{"formula": "Zr at the Σ11 (113)[1-10] STGB in bcc Mo", "case": "0.99 nm² per solute atom", "xc": "GGA-PBEsol", "remark": "only its sign in r2SCAN was checked against measurements", "Rice-Wang ΔW_sep per solute, most favorable free-surface site on either side of the fracture (< 0 embrittling) [eV]": 0.46}